bulk MnCl2 [R-3m], etch reaction MnCl2(s) + CH3CN(g) → MnCl2(CH3CN)(g) by ωB97M-V//r2SCAN+rVV10 (remark: only r2SCAN+rVV10 has a lab check's verdict) -> ΔE$_{rxn}$ per atom removed (overall reaction) 1.59 eV
fluorinated (110)-oriented rutile SnO$_2$ with a surface fluorine concentration of 9.3 atoms nm⁻², reaction Sn* + 4 F* + 2 N2H4(g) → Sn vacancy + SnF4(N2H4)2(g) at a top Sn atom (originally bonded to 5 O and 1 F), surface area of 1.29 nm² per cell by rev-vdW-DF2//r2SCAN+rVV10 (remark: not checked against measurements; sensitive to the slab's thickness) -> ΔE$_{rxn}$ per atom removed (overall reaction) 2.19 eV